First-principles data

DFT-r2SCAN predicts that the H–Al complex (Hᵢ–Al(Hf)) in monoclinic HfO₂ in P2₁/c (charge state 0) (remark: such values missed their lab check, which had only other elements) has an initial-state Hf 4f BE shift vs. pristine bulk (one atom, 3.1 Å from defect center) of -0.05 eV, an initial-state Hf 4f BE shift vs. pristine bulk (one atom, 3.3 Å from defect center) of 0.24 eV, an initial-state Hf 4f core-level binding-energy shift relative to the perfect crystal (single atom 3.8 Å from the defect center, lower value of the 2 inequivalent sites at that distance) of -0.17 eV and an initial-state Hf 4f core-level binding energy shift relative to the pristine crystal for an atom 3.8 Å from the defect center (higher value of 2 inequivalent site types at that distance) of 0.01 eV.

DFT-r2SCAN gives Si on Hf's site next to Si on Hf's site in HfZrO4 in Pc (polar orthorhombic phase, Hf and Zr in alternate (001) planes, charge 0) (remark: such values missed their lab check, which had only other elements) an initial-state Hf 4f BE shift vs. pristine bulk (one atom, 4.3 Å from defect center) of -0.37 eV, an initial-state Zr 3d BE shift vs. pristine bulk (one atom, 4.9 Å from defect center) of 0.35 eV and an initial-state Zr 3d BE shift vs. pristine bulk (one atom, 5.3 Å from defect center) of -0.38 eV.

DFT-r2SCAN predicts that the H–H complex (Hᵢ–Hᵢ) in zircon-type HfSiO₄ (charge state -2) (remark: such values missed their lab check, which had only other elements; the frozen core may make Hf's shifts 10 to 20% too large) has an initial-state Hf 4f BE shift vs. pristine bulk (one atom, 2.9 Å from defect center) of -0.58 eV and an initial-state Hf 4f BE shift vs. pristine bulk (one atom, 3.3 Å from defect center) of -0.91 eV.